{"compound": "a free-standing (011) film of 8 cation layers cut from polar orthorhombic (Pca21) HfO2", "system": "polar axis c, 1×2 cell, with 3 × (OH⁻ added on the positive face and H⁺ added on the negative face) per 74 Å² cell", "method": "PBEsol on r²SCAN+rVV10 geometries", "remark": "not checked against measurements; includes the effect of the field from its faces' net charge; it may have no barrier to the lower form; rough, as the bare film leaves this phase; only metastable", "energy change from the bare film (per pair of charges put on the faces, taking up H2O, negative if favorable) [eV]": -0.941}